Formula, Symmetry, System, Method, Remark, Result
AgAlPtRh, Pmmm, -, LDA, -, energy of formation -0.42 eV/atom
Ni₄PdPt, R-3m, -, PET-OMat-S (machine-learned potential), without LO-TO splitting, top optical phonon 242 cm-1
Mg2MoN2F, P-6m2, -, PET-MAD-S 1.6 (machine-learned potential), -, shear modulus (Hill average) 60.77 GPa; Young's modulus (Hill average) 162.4 GPa; elastic constant C11 297.0 GPa; elastic constant C12 78.94 GPa; elastic constant C13 86.38 GPa; elastic constant C33 405.4 GPa
Ge3SiO8, C2/m, "-2.4% uniaxial strain along [001], other dimensions held", HSE06@PBE, -, computed band gap 4.61 eV
CdCoS₂Sb₂, Pm, "(001) biaxial strain, ε = -3%", LDA, -, lattice constant a 5.006 Å; lattice constant b 3.608 Å; lattice constant c 6.368 Å; density 6.918 g/cm³; mean distance to the nearest neighbour 2.378 Å; shortest distance from Cd to its first shell of neighbours 2.538 Å
Co₆MoNb, P-6m2, -, WC, doubtful: it includes the strain energy of another functional's geometry, energy of formation -0.18 eV/atom
GeZrO3, I4/m, at 0.5 GPa, GGA-PBEsol, -, mean electron mass 0.47 m_e
TiZn, P-6m2, -, GGA-PBE, -, computed band gap 0.00 eV